Calculated properties

(110) facet of CuCl, reaction Cu(CNCH3)* + Cl* → Cu vacancy + CuCl(CNCH3)(g) at a top Cu atom (originally bonded to 3 Cl), in-plane supercell area: 1.60 nm2; HSE06-D3(BJ)//r2SCAN+rVV10 (remark: not checked against measurements; the whole slab distorted, so it may not be the real surface); energy required for desorption of the etch product: 1.94 eV